Simulation summary

Tl6UO12 (R-3) by r2SCAN => E_form -1.29 eV per atom